DFT results

According to DFT (r2SCAN), an O atom (bonded to 1 Ga and 3 Zn; 3.93 Å from the defect) at interstitial H (charge -1; as H on metal; nearest metals Zn at 1.7 Å, Zn at 1.8 Å, Ga at 3.1 Å, Zn at 3.1 Å and Ga at 3.2 Å) in In-Ga-Zn oxide (amorphous, 3:2:1 metal atomic ratio) (remark: such values missed their lab check; a learned potential made the glass; usually not the lowest form at this charge) has a ¹⁷O quadrupolar coupling constant C_Q of -2.14 MHz and an asymmetry parameter η of the electric field gradient tensor of 0.61.
According to LAK on r²SCAN geometries, an O atom (bonded to 3 In and 1 Zn; 2.23 Å from the defect) at an O vacancy holding two H (charge +2; as one H on metal and a hydroxyl; the missing O was bonded to 2 In and 1 Zn; nearest metals In at 1.8 Å, Zn at 2.5 Å, Zn at 2.7 Å, In at 2.8 Å and Zn at 3.2 Å) in In-Ga-Zn oxide (amorphous, 2:1:2 metal atomic ratio) (remark: such values missed their lab check; a learned potential made the glass; the structure isn't a minimum in HSE06; includes a lasting rearrangement of the glass) has a ¹⁷O quadrupolar coupling constant C_Q of 2.32 MHz.
At the DFT (r2SCAN) level, a Zn atom (bonded to 4 O; 3.38 Å from the defect) at an O vacancy (charge 0; the missing O was bonded to 1 In, 1 Ga and 2 Zn; nearest metals Zn at 1.8 Å, In at 1.9 Å, Zn at 1.9 Å, Ga at 2.5 Å and Zn at 3.4 Å) in In-Ga-Zn oxide (amorphous, 1:1:2 metal atomic ratio) (remark: such values missed their lab check; a learned potential made the glass) shows a C_Q (e²qQ/h) of ⁶⁷Zn of -24.6 MHz and an asymmetry parameter η of the electric field gradient tensor of 0.57.
At the rev-vdW-DF2//r²SCAN+rVV10 level, the etch step (*Si)2(*SiI)SiI → the surface without it + SiI2(g) (SiI2 leaving, with its neighbour's I) on Si(100)-(2×1), with one I on each dimer atom (1.18 nm² cell) (remark: r2SCAN+rVV10 missed its lab check on desorption; a ligand bridges two atoms, which the equation doesn't show; for the first to leave a perfect terrace; includes the strain of a crowded layer; the product is barely a minimum) shows a desorption energy of the volatile product of 0.75 eV.
According to harmonic transition-state theory on rev-vdW-DF2, the reaction of adsorbed NH3 with adsorbed Cl to form adsorbed NH2 and adsorbed HCl on the Si-terminated (110) facet of Mo5Si3 (remark: this method missed its lab check on barriers) has a log10 of the forward reaction rate per site in s⁻¹ at unit coverages and 200 °C of -2.2, a log10 of the forward reaction rate per site in s⁻¹ at unit coverages and 300 °C of 0.3, a log10 of the forward reaction rate per site in s⁻¹ at unit coverages and 400 °C of 2.2 and a log10 of the backward rate constant in site⁻¹ s⁻¹ at 300 °C and unit coverages of 7.8.
According to r²SCAN+rVV10, the ligand transfer F* + TiCl4 → Cl* + TiFCl3, which hands Cl to a top Sc atom (originally bonded to 5 F; already with 2 Cl in place of as many F) on ScF3(100) at its fivefold site (1.62 nm² cell) (remark: other bonds change too; the saddle covers only part of the step) has a r(Cl-Sc) at the TS, bond formed of 2.57 angstrom, a r(Ti-F) at the TS, bond formed of 1.89 angstrom, a Ti-Cl separation at the saddle point (bond broken in the reaction) of 2.62 angstrom, a F-Sc separation at the saddle point (bond broken in the reaction) of 2.10 angstrom and a lower bound on the imaginary-mode wavenumber of the transition state of 43 cm⁻¹.
At the DFT (r2SCAN) level, an O atom (bonded to 1 In, 1 Ga and 2 Zn; 3.22 Å from the defect) at an O vacancy holding one H (charge -1; as H on metal; the missing O was bonded to 2 In, 1 Ga and 1 Zn; nearest metals In at 2.0 Å, In at 2.2 Å, Zn at 2.5 Å, Ga at 3.0 Å and Zn at 3.1 Å) in In-Ga-Zn oxide (amorphous, 2:1:3 metal atomic ratio) (remark: such values missed their lab check; a learned potential made the glass; metals trap two of the electrons, and in HSE06 such forms are almost never as stable as charge +1) shows a ¹⁷O quadrupolar coupling constant C_Q of -3.28 MHz and an asymmetry parameter η of the electric field gradient tensor of 0.35.
According to LAK on r²SCAN geometries, an H atom (neighbours Ga at 1.51 Å (which has 3 O), In at 2.17 Å (6 O); nearest O at 2.13 and 2.40 Å) at an O vacancy with one H 3.3 Å away (charge 0; as H on metal; the missing O was bonded to 3 Ga; the metals nearest to the vacant site are Ga at 1.4 Å, Ga at 1.8 Å, Ga at 2.2 Å, Ga at 3.2 Å and Ga at 3.6 Å) in amorphous In-Ga oxide (In:Ga = 1:5) (remark: not checked against measurements; a learned potential made the glass; this form is never the stable one in HSE06) has an isotropic hyperfine constant A_iso of ¹H of 6.3 MHz, a smallest-magnitude eigenvalue of the ¹H hyperfine matrix of 4.9 MHz, a ¹H hyperfine coupling tensor principal component (intermediate in magnitude) of 5.6 MHz and a largest-magnitude principal value of the ¹H hyperfine tensor of 8.5 MHz.
According to B2GP-PLYP-D3(BJ)//ωB97X-D3(BJ), the gas-phase dissociative ionization e⁻ + Zr(SMe)4 → Zr(SMe)3 + SMe⁺ (rearranged) + 2 e⁻ (remark: not checked against measurements) has a thermochemical threshold at 0 K of 11.72 eV.
At the r²SCAN on HSE06 geometries level, a La-on-Zr substitution in zircon (ZrSiO4) (charge +1, spin 1, about C1 symmetry, nucleus: O with 1 Si at 1.66 Å and 2 Zr at 2.23 to 2.29 Å, 5.67 Å from the atom with the most spin) (remark: the defect's images may have set the spin's place) shows a local spin population from Voronoi analysis of 0.296 electrons.
According to rev-vdW-DF2, an ordered monolayer of the carboxylic acid C12H24O2 (R-COOH → RCOO* + H*, R = undecyl, H* on a surface anion) on clean GaN(10-10) surface (areal density 2.43 nm⁻², 2-molecule supercell) (remark: this kind of calculation missed its lab check) has a coating thickness t (highest atom of the surface before coating to highest atom of the monolayer, H ignored) of 8.3 angstrom.
According to DD-PBE0 on HSE06 geometries, Ga on Al's site next to a vacancy of O in θ-Al2O3 in C2/m (charge -1, spin 1/2, on the Al site with 4 O at a mean 1.77 Å and the O site with 3 Al at a mean 1.79 Å, about C1 symmetry, nucleus: Al with 5 O at 1.89 to 2.05 Å, with the most spin) (remark: the isotropic part lacks core polarization) has an isotropic component of the aluminum-27 hyperfine interaction of 658 MHz and a ²⁷Al anisotropic hyperfine constant b (A∥ = a + 2b) of 23.0 MHz.